According to r2SCAN, KHS3 in P21 has a H quadrupolar coupling constant CQ (absolute value) of 0.079 MHz and a position of the highest-frequency peak in the hydrogen NQR spectrum of 0.063 MHz.
According to r2SCAN, MgAg2Ge in P4/mmm has an Ag 4d PDOS per atom integrated over occupied states of 9.8, an occupied Ag 4d band center relative to the Fermi level of -5.26 eV, a Ge 4s PDOS per atom integrated over occupied states of 1.8, an occupied Ge 4s band center relative to the Fermi level of -8.34 eV, a Ge 4p PDOS per atom integrated over occupied states of 3.6 and an occupied Ge 4p band center relative to the Fermi level of -3.04 eV.
According to r2SCAN, CeCoOSe2 in C2/m has a magnetic moment per atom of 0.00 Bohr magnetons per atom.
At the r2SCAN level, ScCuZn11 in C2/m shows a dip position in the reflection spectrum of 570 nm and a reflectance R(λ_dip) of 59 %.